According to MS2, ZnTiGa2 (P4/mmm) has an E$_f$ of -0.4 eV atom⁻¹.
According to LAK, Cs$_2$K$_3$RbS$_2$Se$_3$Te (P1) (remark: doubtful: it includes the strain energy of another functional's geometry) has an E$_f$ of -1.1 eV atom⁻¹.
According to PET-MAD-S 1.6 (machine-learned potential), ordered FrZn$_{0.5}$Cd$_{0.5}$I$_3$ (P$\bar{3}$m1) has an E$_f$ of -1.3 eV atom⁻¹.
At the rev-vdW-DF2 level, Mg$_2$SeI$_2$ (P$\bar{3}$m1) shows an E$_f$ of -1.3 eV atom⁻¹.
According to PET-MAD-S 1.6 (machine-learned potential), ordered Sn$_{0.25}$Ge$_{0.125}$Si$_{0.625}$ (Pm) has an E$_f$ of 0.1 eV atom⁻¹.
According to LDA, BaAg$_2$SiTe$_3$Se (Cm) (remark: doubtful: it includes the strain energy of another functional's geometry) has an E$_f$ of -0.5 eV atom⁻¹.
According to OFR2, La$_2$IrPd (Amm2) (remark: doubtful: it includes the strain energy of another functional's geometry) has an E$_f$ of -0.8 eV atom⁻¹.
At the AM05 level, BaLaAl$_2$Ge$_2$ (P$\bar{3}$m1) (remark: doubtful: it includes the strain energy of another functional's geometry) shows an E$_f$ of -0.6 eV atom⁻¹.
At the PBEsol level, ordered PbGeSe$_{0.5}$S$_{0.5}$Te (Pm) shows an E$_f$ of -0.3 eV atom⁻¹.
At the PBEsol level, HfZr$_4$Au (P4/mmm) shows an E$_f$ of -0.2 eV atom⁻¹.
According to SCAN+rVV10, BaMgGaSn2 (I-4m2) (remark: doubtful: it includes the strain energy of another functional's geometry) has an E$_f$ of -0.5 eV atom⁻¹.
At the PBEsol level, In2GaAl2N5 (Imm2) shows an E$_f$ of -0.6 eV atom⁻¹.
According to PET-OMat-S (machine-learned potential), Eu4CdSTe4 (R3m) has an E$_f$ of -1.5 eV atom⁻¹.
According to HSE06, eta-Ti$_3$N$_2$ has an E$_f$ of -1.6 eV atom⁻¹.
According to LDA, AgTaF$_6$ (silver hexafluorotantalate) (R$\bar{3}$m) has an E$_f$ of -2.8 eV atom⁻¹.
At the r2SCAN+SOC level, Li$_2$AgAs (P6$_3$/mmc) shows an E$_f$ of -0.6 eV atom⁻¹.
At the WC level, Ba$_2$CN$_2$BrCl (Cm) shows an E$_f$ of -1.6 eV atom⁻¹.
According to PBEsol, Ge$_4$Sn$_2$S$_4$TeSe (Cm) has an E$_f$ of -0.3 eV atom⁻¹.
At the LDA level, InGa2Al2N5 (Imm2) (remark: doubtful: it includes the strain energy of another functional's geometry) shows an E$_f$ of -1.0 eV atom⁻¹.
At the HSE06 level, Mg$_2$PbSnTe$_4$ (Pmm2) shows an E$_f$ of -0.6 eV atom⁻¹.
At the PBEsol level, Sr4Se2BrCl3 (Cm) shows an E$_f$ of -2.3 eV atom⁻¹.
According to r2SCAN, ZrMo$_2$N$_3$ (P4/nmm) has an E$_f$ of -0.8 eV atom⁻¹.
According to PET-OMat-S (machine-learned potential), PrInSe2 (Amm2) has an E$_f$ of -1.3 eV atom⁻¹.
At the PBEsol level, TiW$_2$ (P$\bar{3}$m1) shows an E$_f$ of -0.1 eV atom⁻¹.